Simulation summary

crystal	symmetry	case	functional	remark	result
Al(CH3)2Cl adsorbed on Al-terminated RuAl(100) precovered with 1.9 chd per nm²	-	1.61 nm² cell, chd: 1,3-cyclohexadiene	rev-vdW-DF2	this method missed its lab check on clean surfaces	Ead (negative = bound) -1.83 eV
Ru2Al3	I4/mmm, no. 139	isolated [100] nanowire with a diameter of 0.47 nm, made, periodic Al2Ru2 cell of 4 atoms, current parallel to the wire, at 300 K	PBEsol on rescaled r²SCAN geometries	not checked against measurements; functionals differ widely on its moments	ballistic conductance at E − EF = -0.2 eV 3.17 G₀; ballistic conductance at E − EF = -0.1 eV 3.41 G₀; ballistic conductance at E − EF = +0.1 eV 3.42 G₀; ballistic conductance at E − EF = +0.2 eV 2.99 G₀
bare, unpassivated NiSi(010) (space group No. 62, Pnma setting, b shortest)	-	Cl atom (bonded to Si and Ni of the surface) of reacted NbCl5 (split into Cl3Nb (on Ni and Si), Cl (on Si) and Cl (on Ni and Si)), coverage 0.89 × 10¹⁴ cm⁻²	r²SCAN+rVV10	the thin slab distorts; the surface is metastable, as it has a lower form; other products may be lower	distance from adsorbate Cl to the bonded surface Si atom 2.22 Å; distance from adsorbate Cl to the bonded surface Ni atom 2.38 Å; height z (z = 0 at the top heavy atom of the adsorbate-free surface) 2.1 Å
TiSi2	Cmcm, no. 63	C49 structure with a < c < b, shear stress on (010) along [100] only, all other components zero	DFT-r2SCAN	past the first instability in r2SCAN	E_strain at shear strain γ = 21% 193.6 meV per atom; E_strain at shear strain γ = 22.8% 219.1 meV per atom; E_strain at shear strain γ = 24.5% 242.4 meV per atom
amorphous InGaZnO4 of low density (4.75 g/cm³)	-	O atom (neighbours Ga at 1.77 Å (which has 4 O), Ga at 1.79 Å (4 O); 2.46 Å from the defect) at an O vacancy (charge 0; the missing O was bonded to 1 In, 2 Ga and 1 Zn; nearest metals Ga at 1.6 Å, In at 2.1 Å, Ga at 2.2 Å, Zn at 2.5 Å and Ga at 2.9 Å), 1 eV broadening, energy scale calibrated to ZnO's measured peak	r²SCAN with a full core hole	not checked against measurements; a learned potential made the glass	O K-edge absorption intensity at the top of peak 1 of 5 (as a cross section) 0.89 Mb; O K-edge absorption cross section at the 2nd of 5 peaks 0.66 Mb; O K-edge XAS peak height (absolute cross section, 3rd of 5 peaks) 0.80 Mb; O K-edge NEXAFS peak height (absolute cross section, 4th of 5 peaks) 0.42 Mb; O K-edge NEXAFS peak height (absolute cross section, 5th of 5 peaks) 0.40 Mb
HfO2	Pca2_1, no. 29	Si_Hf-Al_Hf associate, charge 0, spin 1/2, about C1 symmetry, nucleus: Al with 5 O at 1.86 to 1.95 Å, part of the defect, 1.95 Å from the atom with the most spin	r²SCAN on HSE06 geometries	a lower, rearranged state exists; the electron may be partly the host's own	aluminum-27 nuclear quadrupole coupling eQV_zz/h -4.30 MHz; local spin population from Voronoi analysis -0.009 electrons
Co substituting for Al at the coincidence interface of Al-terminated θ-CuAl2(001) with Ti(0001)	-	energetically preferred site, coverage of one solute per 1.08 nm², surface cells matched 3:15, misorientation 15°, Ti in-plane strains 0.1% and -3.6%	DFT-r2SCAN	an idealized interface, with no sites tried inside the Ti; the partner has distorted; the host has moments that may be an artifact; the interface was relaxed in a higher electronic state	shortest Co–Ti interatomic distance involving the solute 2.32 Å; shortest Co–Al interatomic distance involving the solute 2.38 Å; shortest Co–Cu interatomic distance involving the solute 2.62 Å; QTAIM charge of the Co solute -2.21 e; Hirshfeld magnetic moment of the cobalt solute 0.27 Bohr magnetons; Voronoi volume of the Co solute 13.3 Å³
bare Ag(111) surface	-	ordered monolayer of the phosphonic acid C7H9O3P (R-PO(OH)2 → RPO3H* + ½ H2, R = benzyl)	rev-vdW-DF2	not checked against measurements; a small difference, which magnifies errors	energy change per molecule added on taking the packing density from 3.47 to 3.97 per nm² (negative if energy is released) -1.3 eV; energy change per molecule added on taking the packing density from 3.97 to 4.63 per nm² (negative if energy is released) -1.6 eV
a-In-Ga-O (cation ratio In:Ga = 1:5)	-	O atom (bonded to 1 In and 3 Ga at 1.88 to 2.21 Å), defect-free, melt-quenched sample 6	LAK on r²SCAN geometries	such values missed their lab check; a learned potential made the glass	¹⁷O quadrupolar coupling constant C_Q -2.28 MHz
1T-HfSe2 monolayer, free-standing, with one top-side Se point vacancy and one Re atom	-	-	r²SCAN+rVV10	not checked against measurements	permeation barrier through the sheet from the upper side, relative to the adsorption site where the atom lands 1.20 eV; energy barrier for penetration through the sheet from below, measured from the landing site 1.51 eV
shorted metal-ferroelectric-metal structure of Pca2_1 Hf0.5Zr0.5O2(001) with Ta-terminated TaN(111) as top and bottom electrodes	-	8 cation planes thick, ordered alloy, rock-salt TaN strained to fit the film, abrupt single-domain model, polarization counted from cubic fluorite, with 1/2 O removed and 1/2 F added for each outermost cation at its top interface, polarized away from the top interface	LDA on r²SCAN+rVV10 geometries	not checked against measurements; an electrode reconstructed in the reference capacitor	Φn(top interface) − Φn(stoichiometric top interface) 0.17 eV
zinc-blende ZnSe	F-43m, no. 216	point defect Se_Zn, μ_tot(q = +2) = 0 μB, μ_tot(q = +1) = 1 μB	DFT-r2SCAN	a lower electronic state was found; the carrier changes its orbital on the way; one charge would lose its carrier to a band; from an extrapolated curve; such barriers missed their lab check, and real ones can be far lower	electron capture barrier Eb (classical, CCD, initial charge state q = +2) 0.28 eV
strontium-doped Hf0.25Zr0.75O2, monoclinic P21/c polymorph, 6.25% cation-site substitution, 3.12% of O sites vacant as compensation	-	zero stress, one Zr23Hf7Sr2O62 special quasirandom structure (SQS)	r²SCAN+rVV10	-	monoclinic β angle 98.7 degrees; unit-cell volume per cation site 35.23 Å³
cuprite Cu2O	-	point defect N_O, μ_tot(q = 0) = 1 μB, μ_tot(q = -1) = 0 μB	DFT-HSE06	-	(0/-1) CTL above the VBM 0.65 eV; (0/-1) CTL below the CBM 1.38 eV
Cu	Fm-3m, no. 225	magnesium as a solute on the (100) face, Mg incorporated in the step-edge row by replacing one Cu, Mg–Mg spacing 7.6 Å along the step, steps running along [011] between 11.4 Å terraces on non-reconstructed vicinal (9 -1 1)	DFT-PBEsol	converged only to about 0.04 eV	work-function shift Δφ with respect to the clean surface -0.30 eV
amorphous In-Ga-Zn oxide (In:Ga:Zn = 1:4:1)	-	O atom (bonded to 3 Ga; 2.99 Å from the defect) at interstitial H (charge -1; as H on metal; nearest metals Ga at 1.6 Å, Zn at 2.7 Å, Ga at 3.1 Å, Ga at 3.2 Å and Zn at 3.3 Å)	DFT-r2SCAN	such values missed their lab check; a learned potential made the glass; usually not the lowest form at this charge	¹⁷O quadrupolar coupling constant C_Q 4.94 MHz; asymmetry parameter of the nuclear quadrupole interaction 0.63
Mn interstitial in a-Si3N4	-	+1 charge state, average over supercells	HSE06 on r²SCAN geometries	not checked against measurements; a learned potential made the glass; the guest binds to a flaw of the glass in some cells; a lower path may be missing	energy barrier to migrate 10 Å from the most stable site 3.59 eV
Si-O bond breaking by HF(aq) in SiGe modeled as a SiH(GeH3)2-OH cluster	-	associative pathway, 3 additional explicit waters, etchant concentration 1 mol/L	ωB97M-V/C-PCM//B3LYP-D4	this method missed its lab check	free energy of activation ΔG_act (25 °C, max. rise from reactants or any prior minimum) 66.5 kJ mol⁻¹; log10 of the pseudo-first-order Eyring rate constant per bond in s⁻¹ at 25 °C and 1 mol/L etchant 1.1
the reaction Si3H8* → SiH3SiH2SiH2* + H* on Si-terminated Mo3Si(110) precovered with 3.7 N(CH3)2 per nm²	-	1.35 nm² cell	RPBE//rev-vdW-DF2	not checked against measurements; the layer rearranges into a higher form than its reference, and a lower one may exist; an adsorbate has partly split; the search may have missed a lower arrangement of the layer	reaction energy for separately adsorbed reactants and products -0.16 eV
Zn substituting for W in amorphous WSi2	-	averaged over sites	DFT-r2SCAN	a learned potential made the glass	atoms-in-molecules (AIM) charge on Zn 0.19 e; volume of the Bader basin of Zn 12.4 Å³; magnetic moment of the zinc atom, m(Zn) 0 Bohr magnetons; shortest interatomic distance from Zn 2.46 Å
amorphous oxide with a metal composition of In:Ga:Zn = 2:1:3	-	O atom (neighbours Zn at 1.94 Å (which has 4 O), In at 2.10 Å (6 O), In at 2.13 Å (6 O), In at 2.32 Å (6 O)), defect-free quenched configuration #1, spectral broadening 1 eV, measured ZnO peak used as the energy calibration standard	r²SCAN with a full core hole	not checked against measurements; a learned potential made the glass	O K-edge absorption intensity at the top of peak 1 of 3 (as a cross section) 0.96 Mb; O K-edge absorption cross section at the 2nd of 3 peaks 0.96 Mb; O K-edge XAS peak height (absolute cross section, 3rd of 3 peaks) 0.32 Mb
W_Se in free-standing monolayer 2H-MoSe2	-	-	rev-vdW-DF2	not checked against measurements	neutral-state defect formation energy relative to bcc W and solid Se 5.86 eV
AlH2(N(CH3)3)(a) → AlH(N(CH3)3)(a) + H(a) on NiAl (100) with Al termination	-	-	r²SCAN+rVV10//rev-vdW-DF2	the same calculation in rev-vdW-DF2 missed its lab check	forward barrier Ea,fwd, referenced to the adsorbed reactant 0.40 eV
amorphous oxide with a metal composition of In:Ga:Zn = 3:2:1	-	In atom (neighbours O at 2.06, 2.06, 2.14, 2.25 and 2.26 Å; nearest metal Ga at 2.89 Å; 2.01 Å from the defect) at an O vacancy with one H 3.4 Å away (charge 0; as H on metal; the missing O was bonded to 2 In and 2 Ga; the metals nearest to the vacant site are Ga at 1.9 Å, In at 2.0 Å, Zn at 2.2 Å, Ga at 2.9 Å and Zn at 3.7 Å)	LAK on r²SCAN geometries	not checked against measurements; a learned potential made the glass; the isotropic part lacks core polarization; this form is never the stable one in HSE06	isotropic hyperfine parameter a for In-115 300 MHz; A_min(¹¹⁵In) (hyperfine principal value of smallest magnitude) 274 MHz; second-strongest principal hyperfine coupling to the indium-115 nucleus 279 MHz; A_max(¹¹⁵In) (hyperfine principal value of largest magnitude) 347 MHz